Computed values

Crystal  Symmetry  Case  Method  Result
intermetallic SrScAu₂  Fm-3m, No. 225  -  r2SCAN  CIE 1976 lightness 75; CIE 1976 a* coordinate 3; b* 5; C* 6
Ba2In3Ga4Sn  P-4m2  119Sn Mössbauer spectrum  r2SCAN  isomeric shift of Sn referred to CaSnO₃ or SnO₂ 2.37 mm/s; quadrupole splitting ΔEQ of Sn 1.24 mm/s; principal component of the electric field gradient at the tin site -15.0 ×10²¹ V/m²; Sn quadrupolar asymmetry parameter ηQ 0.00
Ta2Mo9  C2/m  -  r2SCAN  elastic tensor component C46 -1.4 GPa
C₁₇H₁₁NdO₁₁  P-1, No. 2  -  r²SCAN+rVV10  mean Bader effective charge QB of Nd 2.37 e; mean Bader effective charge QB of H 0.24 e; mean Bader effective charge QB of C 0.51 e; mean Bader effective charge QB of O -1.25 e
glaserite-type K₃NaCr₂O₈  -  -  r2SCAN  Pugh's ratio B/G 1.75; P-wave velocity VP 4.65 km/s; transverse speed of sound 2.65 km/s; average speed of sound 2.94 km/s; θD 350 K; lower limit of lattice thermal conductivity 0.88 W m-1 K-1
strontium chromium fluoride (SrCrF₅)  P2₁2₁2₁, No. 19  -  r²SCAN+U  total magnetic moment per atom 0.0 μB/atom
intermetallic Fe₃Ga₂  R-3m, No. 166  -  r2SCAN  abs. cross section per particle volume (small sphere in water, 400–700 nm) 17 μm²/μm³; abs. cross section per particle volume (small sphere in water, 700–1350 nm) 4.6 μm²/μm³
intermetallic Zr₆FeRu₅  Immm, No. 71  -  r2SCAN  plasma frequency 3.24 eV; root-mean-square Fermi velocity 4.66 ×10⁵ m/s; product of electrical resistivity ρ and carrier mean free path λ 24.8 ×10⁻¹⁶ Ω m²; minimum plasma frequency 3.19 eV; maximum plasma energy ħω_p 3.28 eV; ρ0λ along the best axis 23.7 ×10⁻¹⁶ Ω m²